Calculated properties

cubic MgAuAl (F4̄3m), wavelength: 633, thickness: 10 by PBE, from the optical spectrum → free-carrier plasma energy 7.53 eV
orthorhombic Na₂HgSnSe₄ (Pmn2₁), temperature: 300 by Boltzmann equation in PET-MAD, on a structure that the potential relaxed and DFT didn't → isotropic average of the lattice thermal conductivity κ_l at room temperature from MLP-based BTE calculations 0.47 W/(m K), lattice thermal conductivity along the most conductive direction at room temperature from the Boltzmann transport equation with a machine-learned potential 0.60 W/(m K), lattice contribution to the thermal conductivity at room temperature, minimized over direction (Boltzmann equation, ML interatomic potential) 0.36 W/(m K), MLIP-based Boltzmann-transport lattice thermal conductivity anisotropy (highest/lowest direction) at room temperature 1.68, isotropic average of κ_l at room temperature in the absence of isotopic disorder (MLFF-based Boltzmann transport calculation) 0.47 W/(m K), mean relative phonon linewidth at room temperature (BTE, machine-learning potential) 7.3 %
D019 MoCo₃ (P6₃/mmc) by r²SCAN → maximum local magnetic moment 1.27 μ_B, saturation magnetic polarisation J_s 0.00 T, Fermi-level spin polarization magnitude 0.0 %, energy change from FM to the most stable non-FM ordering -39 meV per magnetic atom
tetragonal NaPd₂Si₂ (I4/mmm) by r²SCAN → cell volume per atom 16.9 Å^3/atom
tetragonal GdY(PO₄)₂ (I4̄m2) by r²SCAN (remark: the magnetic order is undecided) → magnetic moment 0.58 μ_B/atom
orthorhombic MgRhSi (Pnma) by r²SCAN → mean absorption cross section per unit volume of a small sphere in water at wavelengths from 700 to 1350 nm 5.8 μm² per μm³, mean absorption cross section per unit volume of a small sphere in water at wavelengths from 400 to 700 nm 19.0 μm² per μm³
cubic NaTl₂ScF₆ (Fm3̄m) by r2SCAN with spin-orbit coupling → r2SCAN spin splitting at the valence band maximum 0.000 meV, α_R (VBM, r2SCAN) 0.00 eV Å, r2SCAN spin splitting at the conduction band minimum 0.000 meV, CBM Rashba splitting parameter calculated with r²SCAN 0.00 eV Å, r2SCAN VBM valley splitting 0.000 meV
sulvanite-type copper vanadium telluride by HSE06 → calculated minimum direct band gap 1.35 eV